Simulation summary

[r²SCAN+D3(BJ)-ATM] NbTa₅ (P2/m), (100)-oriented surface, t_film = 11.3 Å: total DOS at the Fermi energy = 1.107 states/eV per atom
[LDA] MoTiN₂ (P-3m1), neutral Ti vacancy defect (v_Ti), 36-atom simulation cell: average outward displacement of the defect's nearest neighbors = 0.067 Å, displacement d_max of the most displaced host atom = 0.129 Å
[LDA] PtIr₃ (P6₃/mmc), (0001)-oriented surface, t_film = 4.5 Å: electronic DOS in a window of about ±0.2 eV centered on the Fermi energy = 1.314 states/eV per atom
[PET-OMat-S (machine-learned potential)] Zn₆Hg₄Te₅SSe₄ (Pm): maximum zone-centre vibrational frequency of the computational cell = 265.3 cm⁻¹, energy relative to the composition-weighted average of Hg₂Zn₃S₃Se₂ and Hg₂Zn₃Te₃Se₂ in their R3m forms = 6.277 meV per atom
[PBE] TaAlO₄ (C2/m), (110)-oriented surface, t_film = 3.6 Å: average distance from each atom to its closest neighbor = 1.854 Å, slab thickness d between the centres of the outermost atoms = 2.984 Å, min. internuclear distance = 1.825 Å
[HSE06] C, substitutional P dopant (P_C) in a sheet, x_P = 12.5%: ionisation energy = 5.0 eV
[PW91] In2TeS (Pmn21), (100) surface, 6.3 Å film: ionisation energy = 4.9 eV
[PBEsol] Na₆Cl₅I (Cmmm), neutral Na vacancy defect (v_Na) (site 1 of 4), 24-atom supercell, referenced to the pure elements: formation energy = 4.0 eV
[PBE+D3(BJ)] zinc-blende AlAs (F-43m), neutral interstitial Cu atom (Cuᵢ), As-rich case, periodic cell with 54 atoms (remark: doubtful: it includes the strain energy of another functional's geometry): formation energy = 1.8 eV
[rigid-ion Morse (force field)] LiAlO2 (P41212), (001) surface, 7.8 Å film: surface energy per unit area = 2.0 J/m2
[PBE] PtSnZr₂S₈ (C2/m): conduction-band effective mass = 0.45 m_0
[r²SCAN+D3(BJ)] ZnInAlO4 (R3m), (11-20) surface, 6.6 Å film: electron affinity = 4.1 eV
[PBEsol+U] NbTiO₄, slab model of the (100) surface, ~10 Å thick ({110} of the parent tetragonal lattice): electronic DOS in a window of about ±0.2 eV centered on the Fermi energy = 0.314 states/eV per atom
[PBE] ZrHf₂C₂N (P2/m) (remark: doubtful: it includes the strain energy of another functional's geometry): energy relative to the composition-weighted average of Hf₂ZrN₃ and Hf₂ZrC₃ in their P2/m forms = -58.59 meV per atom
[MACE-MPA-0 (machine-learned potential)] WTiO₅ (Pmn2₁), (100)-oriented surface, t_film = 7.6 Å: surface energy per unit area = 0.5 J/m2
[PET-OMat-S+D3(BJ) (machine-learned potential)] GaAl₂In₃S₃Se₃ (Cm): formation energy from the elements = -0.6 eV atom⁻¹